formula & symmetry & theory & result \\
\hline
Y3Cu3SiGe2 & P-62m & PBEsol & elastic constant C33 194.5 GPa; elastic constant C44 86.86 GPa; Poisson's ratio (Hill average) 0.249; longitudinal speed of sound in a polycrystal 5.317 km/s; transverse speed of sound in a polycrystal 3.074 km/s; elastic Debye temperature 389.2 K \\
TaW$_2$Nb$_2$ & I4/mmm & PBEsol & elastic constant C33 361.7 GPa; elastic constant C44 52.03 GPa; Drude plasma energy (mean over directions) 7.346 eV; Drude plasma energy (in the basal plane) 7.644 eV; Drude plasma energy (along c) 6.711 eV; resistivity times mean free path, ρλ (mean over directions) 6.492 10⁻¹⁶ Ω m² \\
LuBiV$_2$O$_8$ & I-4 & PBEsol & elastic constant C33 205.2 GPa; elastic constant C44 53.06 GPa; Poisson's ratio (Hill average) 0.332; longitudinal speed of sound in a polycrystal 5.609 km/s; transverse speed of sound in a polycrystal 2.811 km/s; elastic Debye temperature 411.1 K \\
ordered ZnIn$_{1.5}$Al$_{0.5}$O$_4$ & R-3m & PBEsol & elastic constant C33 271.0 GPa; elastic constant C44 64.62 GPa; Poisson's ratio (Hill average) 0.311; longitudinal speed of sound in a polycrystal 6.269 km/s; transverse speed of sound in a polycrystal 3.286 km/s; elastic Debye temperature 479.5 K \\
CaYIr$_2$ & P4/mmm & PBEsol & elastic constant C33 130.6 GPa; elastic constant C44 59.19 GPa; Poisson's ratio (Hill average) 0.335; longitudinal speed of sound in a polycrystal 3.862 km/s; transverse speed of sound in a polycrystal 1.923 km/s; elastic Debye temperature 240.0 K \\
GaVO4 & I-4 & PBEsol & elastic constant C33 36.43 GPa; elastic constant C44 3.02 GPa \\
Al$_6$BSb$_7$ & R3m & PBEsol & elastic constant C33 116.7 GPa; elastic constant C44 26.80 GPa; Poisson's ratio (Hill average) 0.276; Vickers hardness (empirical estimate) 4.512 GPa; longitudinal speed of sound in a polycrystal 4.682 km/s; transverse speed of sound in a polycrystal 2.604 km/s \\
Zr$_4$TiNbN$_6$ & P3m1 & PBEsol & elastic constant C33 447.3 GPa; elastic constant C44 206.3 GPa; Poisson's ratio (Hill average) 0.260; longitudinal speed of sound in a polycrystal 8.234 km/s; transverse speed of sound in a polycrystal 4.689 km/s; elastic Debye temperature 694.5 K \\
Ag$_2$CuSbTe$_4$ & I-42m & LDA & elastic constant C33 64.26 GPa; elastic constant C44 18.97 GPa; Poisson's ratio (Hill average) 0.404; longitudinal speed of sound in a polycrystal 3.317 km/s; transverse speed of sound in a polycrystal 1.334 km/s; elastic Debye temperature 144.6 K \\
ordered Sn$_{0.1}$Ge$_{0.3}$Si$_{0.6}$ & I-4m2 & PBEsol & elastic constant C33 131.7 GPa; elastic constant C44 62.88 GPa; Poisson's ratio (Hill average) 0.227; Vickers hardness (empirical estimate) 7.942 GPa; longitudinal speed of sound in a polycrystal 6.256 km/s; transverse speed of sound in a polycrystal 3.717 km/s \\
RbClF & I4/mmm & PBEsol & elastic constant C33 60.60 GPa; elastic constant C44 4.56 GPa; Poisson's ratio (Hill average) 0.316; longitudinal speed of sound in a polycrystal 3.260 km/s; transverse speed of sound in a polycrystal 1.691 km/s; elastic Debye temperature 194.6 K \\
Cd2SnSe4 & I-42m & PBEsol & elastic constant C33 38.03 GPa; elastic constant C44 20.68 GPa; Poisson's ratio (Hill average) 0.288; longitudinal speed of sound in a polycrystal 2.786 km/s; transverse speed of sound in a polycrystal 1.520 km/s; elastic Debye temperature 164.9 K \\
Sr$_2$SeF$_2$ & I4/mmm & PBEsol & elastic constant C33 101.9 GPa; elastic constant C44 15.47 GPa; Poisson's ratio (Hill average) 0.304; longitudinal speed of sound in a polycrystal 4.277 km/s; transverse speed of sound in a polycrystal 2.272 km/s; elastic Debye temperature 277.6 K \\
MoCo$_3$Si$_4$ & R3 & HSE06 & elastic constant C33 400.7 GPa; elastic constant C44 106.5 GPa; Poisson's ratio (Hill average) 0.276; longitudinal speed of sound in a polycrystal 7.323 km/s; transverse speed of sound in a polycrystal 4.072 km/s; elastic Debye temperature 595.2 K \\
TaNiSi4 & R-3m & r2SCAN & elastic constant C33 352.8 GPa; elastic constant C44 102.3 GPa; Poisson's ratio (Hill average) 0.291; longitudinal speed of sound in a polycrystal 6.364 km/s; transverse speed of sound in a polycrystal 3.456 km/s; elastic Debye temperature 468.4 K \\
Ta$_2$V$_3$W & R-3m & PBEsol & elastic constant C33 362.9 GPa; elastic constant C44 94.24 GPa; Drude plasma energy (mean over directions) 3.360 eV; Drude plasma energy (in the basal plane) 3.138 eV; Drude plasma energy (along c) 3.766 eV; resistivity times mean free path, ρλ (mean over directions) 21.95 10⁻¹⁶ Ω m² \\